Simulation summary

When the reaction MoCp2H2 → MoH(C5H5)2* + H* (MoCp2H2 = bis(cyclopentadienyl)dihydridomolybdenum) on amorphous HfO2 film surface with an areal OH density of 6.7/nm² (1.19 nm² cell) is calculated with HSE06-D3(BJ)//r²SCAN+rVV10 (remark: r2SCAN+rVV10 missed its lab check on barriers; from a constrained structure, not a true saddle; one patch of a glass that a learned potential made), the activation barrier from the adsorbed state is 2.68 eV and the apparent activation energy relative to the separated reactants is 1.07 eV.

When the reaction Ru(EtCp)2 → Ru(EtCp)* + EtCp* (Ru(EtCp)2 = bis(ethylcyclopentadienyl)ruthenium) on bare Ru(10-10) slab (0.92 nm² cell) is calculated with rev-vdW-DF2//r²SCAN+rVV10 (remark: r2SCAN+rVV10 missed its lab check on barriers; a higher saddle may lie on the way; crowded by its periodic images; its electronic state is in doubt; r2SCAN+rVV10's magnetism here may be an artefact; the adsorbed molecule has a nearly broken bond; the saddle may be that of another motion), the activation barrier from the adsorbed state is 0.81 eV.